Computed values

r2SCAN run on AlGa2Fe6 (space group C2/m) finished: atomic volume = 12.5 Å³/atom
TASK run on NiInLi2F8 (space group Cmmm) finished: net spin moment = 0.25 μB per atom
M06-HF run on HgPb3SSe3 (space group Pm), lattice fixed to that of Cd3HgSSe3 finished: absorption edge at α = 10 μm⁻¹ = 6.058 eV, 589 nm reflectivity = 17.84 %, refractive index at a wavelength of 589 nm = 2.462, imaginary part of the refractive index at 589 nm = 0.000, refractive index at a wavelength of 193 nm = 3.597, imaginary part of the refractive index at 193 nm = 0.287
PBEsol run on Li6UO6 (space group R-3) finished: static dielectric constant = 6.9